Relaxed structures from a DFT study of CH2C(C)CH2 adsorbed on Al-terminated D023-ZrAl3(110)

They can include metastable forms and reference structures, such as a clean host or a free molecule. Learned potentials proposed many of the starting structures, and made any amorphous part.

A slab (Al66C4H4Zr18), relaxed in rev-vdW-DF2 with the first 48 atoms held:
92
Lattice="12.1265 0 0 -0.2084 12.1247 0 0 0 25" pbc="T T F"
Al 6.063 0 6
Al 0.993 1.01 6
Al 8.05 2.021 6
Al 2.979 3.031 6
Al 10.036 4.042 6
Al 4.966 5.052 6
Al -0.104 6.062 6
Al 6.952 7.073 6
Al 1.882 8.083 6
Al 8.938 9.094 6
Al 3.869 10.104 6
Al 10.925 11.114 6
Al 3.529 0.505 7.417
Zr 10.662 1.439 7.417
Zr 5.437 2.602 7.417
Al 0.444 3.537 7.417
Al 7.502 4.546 7.417
Zr 2.508 5.481 7.417
Zr 9.41 6.644 7.417
Al 4.416 7.579 7.417
Al 11.474 8.588 7.417
Zr 6.481 9.523 7.417
Zr 1.256 10.685 7.417
Al 8.389 11.62 7.417
Al 6.063 0 8.834
Al 0.993 1.01 8.834
Al 8.05 2.021 8.834
Al 2.979 3.031 8.834
Al 10.036 4.042 8.834
Al 4.966 5.052 8.834
Al -0.104 6.062 8.834
Al 6.952 7.073 8.834
Al 1.882 8.083 8.834
Al 8.938 9.094 8.834
Al 3.869 10.104 8.834
Al 10.925 11.114 8.834
Zr 3.451 0.581 10.25
Al 10.584 1.516 10.25
Al 5.515 2.525 10.25
Zr 0.522 3.46 10.25
Zr 7.423 4.623 10.25
Al 2.43 5.558 10.25
Al 9.488 6.567 10.25
Zr 4.495 7.502 10.25
Zr 11.396 8.665 10.25
Al 6.403 9.599 10.25
Al 1.334 10.608 10.25
Zr 8.467 11.543 10.25
Al 8.042 2.024 11.578
Al 10.038 4.054 11.646
Al 12.011 6.06 11.646
Al 1.879 8.09 11.578
Al 3.879 10.102 11.588
Al 5.856 12.114 11.588
Al 1.003 1.044 11.722
Al 2.947 3.021 11.722
Al 4.956 5.049 11.697
Al 10.928 11.125 11.697
Al 6.95 7.033 11.752
Al 8.978 9.097 11.752
Zr 5.419 2.568 13.035
Zr 1.29 10.704 13.035
Zr 10.638 1.482 13.053
Zr 2.466 5.505 13.053
Zr 9.457 6.597 13.064
Zr 6.524 9.481 13.112
Al 7.41 4.569 13.24
Al 11.45 8.68 13.24
Al 3.462 0.571 13.425
Al 0.457 3.524 13.386
Al 4.482 7.489 13.442
Al 8.48 11.556 13.442
Al 8.002 2 14.232
Al 1.903 8.131 14.232
Al 3.899 10.1 14.245
Al 5.859 12.095 14.245
Al 9.939 3.957 14.412
Al -0.02 6.161 14.411
Al 0.998 1.053 14.543
Al 2.937 3.026 14.543
Al 4.93 5.015 14.479
Al 10.962 11.151 14.479
Al 6.897 7.007 14.687
Al 9.004 9.151 14.687
C 10.305 5.764 15.155
C 9.438 6.618 15.885
H 7.886 5.151 16.262
C 8.056 6.236 16.253
C 9.797 8.005 16.252
H 10.879 8.195 16.259
H 7.71 6.7 17.188
H 9.329 8.344 17.188

A slab (Al66C4H4Zr18), relaxed in rev-vdW-DF2 with the first 48 atoms held:
92
Lattice="12.1265 0 0 -0.2084 12.1247 0 0 0 25" pbc="T T F"
Al 6.063 0 6
Al 0.993 1.01 6
Al 8.05 2.021 6
Al 2.979 3.031 6
Al 10.036 4.042 6
Al 4.966 5.052 6
Al -0.104 6.062 6
Al 6.952 7.073 6
Al 1.882 8.083 6
Al 8.938 9.094 6
Al 3.869 10.104 6
Al 10.925 11.114 6
Al 3.529 0.505 7.417
Zr 10.662 1.439 7.417
Zr 5.437 2.602 7.417
Al 0.444 3.537 7.417
Al 7.502 4.546 7.417
Zr 2.508 5.481 7.417
Zr 9.41 6.644 7.417
Al 4.416 7.579 7.417
Al 11.474 8.588 7.417
Zr 6.481 9.523 7.417
Zr 1.256 10.685 7.417
Al 8.389 11.62 7.417
Al 6.063 0 8.834
Al 0.993 1.01 8.834
Al 8.05 2.021 8.834
Al 2.979 3.031 8.834
Al 10.036 4.042 8.834
Al 4.966 5.052 8.834
Al -0.104 6.062 8.834
Al 6.952 7.073 8.834
Al 1.882 8.083 8.834
Al 8.938 9.094 8.834
Al 3.869 10.104 8.834
Al 10.925 11.114 8.834
Zr 3.451 0.581 10.25
Al 10.584 1.516 10.25
Al 5.515 2.525 10.25
Zr 0.522 3.46 10.25
Zr 7.423 4.623 10.25
Al 2.43 5.558 10.25
Al 9.488 6.567 10.25
Zr 4.495 7.502 10.25
Zr 11.396 8.665 10.25
Al 6.403 9.599 10.25
Al 1.334 10.608 10.25
Zr 8.467 11.543 10.25
Al 8.045 2.032 11.562
Al 1.871 8.088 11.562
Al 3.874 10.104 11.579
Al 5.855 12.119 11.579
Al 0.996 1.038 11.721
Al 2.951 3.028 11.721
Al 10.025 4.057 11.667
Al 4.974 5.056 11.705
Al 12.007 6.072 11.667
Al 10.921 11.106 11.705
Al 6.94 7.047 11.764
Al 8.964 9.106 11.764
Zr 5.419 2.576 13.036
Zr 6.474 9.53 13.039
Zr 1.282 10.704 13.036
Zr 10.634 1.428 13.062
Zr 2.519 5.509 13.062
Zr 9.401 6.652 13.061
Al 7.448 4.536 13.227
Al 11.483 8.642 13.227
Al 3.441 0.591 13.438
Al 0.384 3.596 13.439
Al 4.501 7.523 13.408
Al 8.447 11.537 13.408
Al 8.005 1.954 14.207
Al 1.949 8.129 14.207
Al 3.889 10.119 14.232
Al 5.84 12.104 14.232
Al 0.975 1.063 14.542
Al 2.926 3.049 14.542
Al 9.897 3.936 14.458
Al 5.008 5.053 14.529
Al -0.001 6.203 14.458
Al 10.925 11.072 14.529
Al 6.941 7.03 14.684
Al 8.981 9.106 14.683
C 8.859 7.185 15.282
C 9.756 6.304 15.927
C 9.411 4.899 16.224
C 11.154 6.672 16.224
H 8.329 4.732 16.327
H 11.303 7.757 16.327
H 9.962 4.48 17.077
H 11.583 6.129 17.077
